Computed values

PBEsol ΔSCF on r2SCAN+rVV10 geometries gives a C atom (in a molecule with no bond to the surface; bonded to 3 H and Ga; C-Ga 1.98 Å; one of 2 alike) of intact adsorbed GaMe3 on amorphous SiO2 with 4.1 OH per nm² (coverage 0.69 per nm²) (remark: its lab check passed, but had no case like this; one small patch, and a learned potential made the glass; the surface is metastable, as it has a lower form) a C 1s BE (vs. E_vac of the adsorbate-free surface, one-point calibration to experiment) of 289.16 eV. HSE06 on r2SCAN geometries predicts that a Zn atom (bonded to 5 O at 1.92 to 2.23 Å) in amorphous InGaZnO4 of low density (5.53 g/cm³) (defect-free, quenched sample 4) (remark: such values missed their lab check; a learned potential made the glass) has a nuclear quadrupole coupling constant C_Q of ⁶⁷Zn of -13.9 MHz.